DFT results

According to PET-OMAD-S (machine-learned potential), Cd<sub>5</sub>ZnSSe<sub>5</sub> (R3) (under biaxial strain of -1% in the (0001) plane) has an E<sub>strained</sub> − E<sub>unstrained</sub> of 1.533 meV atom⁻¹ and a half-trace of the in-plane stress tensor (compression negative) of -0.925 GPa.
According to MACE-MPA-0 (machine-learned potential), AgAlSe<sub>2</sub> (P3m1) (ε = +1.5% along [1-100], all other strain components zero) has an E<sub>strained</sub> − E<sub>unstrained</sub> of 1.067 meV atom⁻¹ and a uniaxial stress (tension positive) of 0.988 GPa.
At the MACE-MPA-0 (machine-learned potential) level, InS (Pnnm) (+1% biaxial strain in the (001) plane) shows an E<sub>strained</sub> − E<sub>unstrained</sub> of 1.417 meV atom⁻¹ and a half-trace of the in-plane stress tensor (compression negative) of 0.897 GPa.
According to r2SCAN meta-GGA, ordered CdS<sub>0.25</sub>Se<sub>0.25</sub>Te<sub>0.5</sub> (R3m) ((0001) biaxial strain, ε<sub>∥</sub> = +1%, ε<sub>⊥</sub> = 0) has an E<sub>strained</sub> − E<sub>unstrained</sub> of 1.995 meV atom⁻¹ and a half-trace of the in-plane stress tensor (compression negative) of 1.009 GPa.